MnAl2Pb3 [R-3c] / GGA-PBE / formation energy 0.39 eV per atom
GeMgO2 [P21/m] / GGA-PBEsol / formation energy -1.79 eV per atom
GaSbSeTe2 [R3m] / GGA-PBE (remark: doubtful: it includes the strain energy of another functional's geometry) / formation energy -0.18 eV per atom
Ta2Co intermetallic [I4/mcm] / PET-OMat-S (machine-learned potential) / formation energy -0.24 eV per atom
In2SeS [P-6m2] / optB88-vdW (remark: doubtful: it includes the strain energy of another functional's geometry) / formation energy -0.56 eV per atom
Pb4SSe2Te [Pm] / optB88-vdW / formation energy -0.58 eV per atom
HfGeN2 [P4/mmm] / r²SCAN (remark: doubtful: it includes the strain energy of another functional's geometry) / formation energy -0.64 eV per atom
aluminum scandium indium nitride Al2ScInN4 [P2/m] / MACE-MPA-0 (machine-learned potential) / formation energy -0.96 eV per atom
Ag2PdSn [Pm] / MACE-MPA-0 (machine-learned potential) / formation energy -0.18 eV per atom
W3NbS5Se3 [P3m1] / optB88-vdW / formation energy -0.89 eV per atom
lead zirconium titanium oxide Pb3ZrTi2O9 [P4mm] / GGA-PBE (remark: doubtful: it includes the strain energy of another functional's geometry) / formation energy -2.35 eV per atom
zirconium nitride Zr3N4 [I-43d] / GGA-PBE / formation energy -1.38 eV per atom
xenotime YPO4 [I41/amd] / GGA-PBEsol (remark: doubtful: it includes the strain energy of another functional's geometry) / formation energy -3.09 eV per atom
Ti2WAl5 [Pmm2] / rev-vdW-DF2 (remark: doubtful: it includes the strain energy of another functional's geometry) / formation energy -0.27 eV per atom
barium carbide BaC2 [P6/mmm] / PET-MAD-S 1.6 (machine-learned potential) / formation energy 1.15 eV per atom; vs experiment: BaC2 (I4/mmm): formation enthalpy -17.7 kcal/mol (298 K)
Rb2Sb2Fe2O7 [P-3m1] / PBE+U / formation energy -1.84 eV per atom
magnesium cadmium zinc oxide Mg2CdZn2O5 [R3m] / LDA (remark: doubtful: it includes the strain energy of another functional's geometry) / formation energy -2.08 eV per atom
ordered CdS0.5Se0.5 [P4/nmm] / TPSS (remark: doubtful: it includes the strain energy of another functional's geometry) / formation energy -0.51 eV per atom
TaWCN [P-6] / r²SCAN / formation energy -0.53 eV per atom
Sc3V3Tl2C2 [P-4m2] / GGA-PBE / formation energy -0.28 eV per atom
PbAl2ZrO6 [Imm2] / LDA (remark: doubtful: it includes the strain energy of another functional's geometry) / formation energy -2.96 eV per atom
La3C2I [P-3m1] / GGA-PBEsol / formation energy -0.50 eV per atom
InGaAsSb [Cm] / rVV10 / formation energy -0.13 eV per atom
lead titanium tin oxide PbTi2SnO6 [P4/mmm] / rSCAN (remark: doubtful: it includes the strain energy of another functional's geometry) / formation energy -2.42 eV per atom
Fe9AuSn2 intermetallic [Cmmm] / GGA-PBEsol / formation energy 0.08 eV per atom
Zr3P2S3 [P-62m] / GGA-PBEsol / formation energy -1.25 eV per atom
strontium tin titanium oxide Sr2SnTiO6 [Amm2] / GGA-PBE / formation energy -2.64 eV per atom
CdHgSSe [P3m1] / GGA-PBEsol / formation energy -0.37 eV per atom
barium strontium ruthenium oxide BaSrRu2O6 [Amm2] / rSCAN (remark: doubtful: it includes the strain energy of another functional's geometry) / formation energy -1.92 eV per atom
hafnium titanium niobium nitride HfTiNb2N4 [P2/m] / GGA-PBEsol / formation energy -1.82 eV per atom
titanium tin sulfide Ti3SnS8, isolated sheet / SevenNet-l3i5 (machine-learned potential) / formation energy -1.04 eV per atom
ZrGe3Si2N8 [Pm] / GGA-PBEsol / formation energy -0.65 eV per atom